Computed values

Lu₂Ru [I4/mcm], NM calculation; PBE; ΔH_f: -0.38 eV atom⁻¹
Na₃Tb₅Cl₁₈ [P6̄]; r2SCAN+rVV10; ΔH_f: -2.58 eV atom⁻¹
Ba₂Pd₃Tl [R3̄m]; r²SCAN; ΔH_f: -0.51 eV atom⁻¹
Y₂Ni₂Sn [Immm]; BEEF-vdW; ΔH_f: -0.60 eV atom⁻¹
In₂BP₃O₁₂ [P6₃/m]; r²SCAN; ΔH_f: -2.32 eV atom⁻¹
CsAu(BrO3)4 [C2]; r²SCAN; ΔH_f: -0.04 eV atom⁻¹
CsScO₂ [R3̄m]; r²SCAN; ΔH_f: -2.80 eV atom⁻¹
rocksalt HfN; PBE; ΔH_f: -1.66 eV atom⁻¹; vs experimental value: formation enthalpy = -88.2 kcal/mol (B1, 298 K)
Re₂AlSi₃ [Amm2]; r²SCAN; ΔH_f: -0.33 eV atom⁻¹
KSn₂F₅ [P3]; r²SCAN; ΔH_f: -2.60 eV atom⁻¹
YCoO3 [P21/m]; r2SCAN+U; ΔH_f: -2.61 eV atom⁻¹
SrCeN2 [R-3m]; r2SCAN+rVV10; ΔH_f: -1.46 eV atom⁻¹
Cu₂Mg₃S₄ [R3̄m]; r²SCAN; ΔH_f: -1.16 eV atom⁻¹
Li₃Mg₂SbTe₂ [P6₃mc]; r²SCAN; ΔH_f: -0.97 eV atom⁻¹
Na₃YO₂(OH)₂ [R3̄m]; r²SCAN; ΔH_f: -2.01 eV atom⁻¹
Hf₂CuSb₃ [P4̄m2]; PBE; ΔH_f: -0.35 eV atom⁻¹